DFT results

the GaN/Ga0.625Al0.375N heterojunction on a (0001) Ga0.625Al0.375N substrate was studied in HSE06 + spin-orbit coupling (remark: this method failed a lab check: barrier for holes), where its barrier height for holes going from GaN to Ga0.625Al0.375N equals 0.328 eV.
the Ga<sub>0.5625</sub>Al<sub>0.4375</sub>As/MgSe<sub>0.4375</sub>S<sub>0.5625</sub> heterojunction on a (110) Ge substrate was studied in HSE06 + spin-orbit coupling, where its barrier height for holes going from Ga0.5625Al0.4375As to MgSe0.4375S0.5625 equals 2.01 eV, its theoretical E<sub>g</sub>(Ga0.5625Al0.4375As) equals 1.92 eV and its theoretical E<sub>g</sub>(MgSe0.4375S0.5625) equals 3.89 eV.
the SrTi<sub>0.25</sub>Sn<sub>0.75</sub>O<sub>3</sub>/SrTi<sub>0.75</sub>Zr<sub>0.25</sub>O<sub>3</sub> heterojunction on a (001) KNbO<sub>3</sub> substrate was studied in a dielectric-dependent hybrid + spin-orbit coupling, where its barrier height for holes going from SrTi0.25Sn0.75O3 to SrTi0.75Zr0.25O3 equals -0.554 eV, its theoretical E<sub>g</sub>(SrTi0.25Sn0.75O3) equals 5.22 eV and its theoretical E<sub>g</sub>(SrTi0.75Zr0.25O3) equals 3.67 eV.
Within HSE06 + spin-orbit coupling, the Al<sub>0.875</sub>In<sub>0.125</sub>N/Ga<sub>0.25</sub>Al<sub>0.75</sub>N heterojunction on a (0001) GaN substrate (remark: this method failed a lab check: barrier for holes) is found to have a barrier height for holes going from Al0.875In0.125N to Ga0.25Al0.75N of -0.0404 eV.
Within HSE06 + spin-orbit coupling, the GaSb/Mg<sub>0.8125</sub>Hg<sub>0.1875</sub>Se heterojunction on a (110) GaSb substrate is found to have a barrier height for holes going from GaSb to Mg0.8125Hg0.1875Se of 1.90 eV, a theoretical E<sub>g</sub>(GaSb) of 0.593 eV and a theoretical E<sub>g</sub>(Mg0.8125Hg0.1875Se) of 2.25 eV.
the BiAlO<sub>3</sub>/LaAlO<sub>3</sub> heterojunction on a (001) NdGaO<sub>3</sub> substrate was studied in a dielectric-dependent hybrid + spin-orbit coupling, where its barrier height for holes going from BiAlO<sub>3</sub> to LaAlO<sub>3</sub> equals 0.524 eV, its theoretical E<sub>g</sub>(BiAlO<sub>3</sub>) equals 2.88 eV and its theoretical E<sub>g</sub>(LaAlO<sub>3</sub>) equals 5.44 eV.
the ZnSe/Ga<sub>0.75</sub>Al<sub>0.25</sub>As heterojunction on a (110) Ge substrate was studied in HSE06 + spin-orbit coupling, where its barrier height for holes going from ZnSe to Ga0.75Al0.25As equals -0.821 eV, its theoretical E<sub>g</sub>(ZnSe) equals 2.32 eV and its theoretical E<sub>g</sub>(Ga0.75Al0.25As) equals 1.63 eV.
Within HSE06 + spin-orbit coupling, the Hg<sub>0.125</sub>Zn<sub>0.8125</sub>Mg<sub>0.0625</sub>Te/In<sub>0.1875</sub>Al<sub>0.6875</sub>Ga<sub>0.125</sub>Sb heterojunction on a (110) GaSb substrate is found to have a barrier height for holes going from Hg<sub>0.125</sub>Zn<sub>0.8125</sub>Mg<sub>0.0625</sub>Te to In<sub>0.1875</sub>Al<sub>0.6875</sub>Ga<sub>0.125</sub>Sb of -0.515 eV, a theoretical E<sub>g</sub>(Hg<sub>0.125</sub>Zn<sub>0.8125</sub>Mg<sub>0.0625</sub>Te) of 1.62 eV and a theoretical E<sub>g</sub>(In<sub>0.1875</sub>Al<sub>0.6875</sub>Ga<sub>0.125</sub>Sb) of 1.14 eV.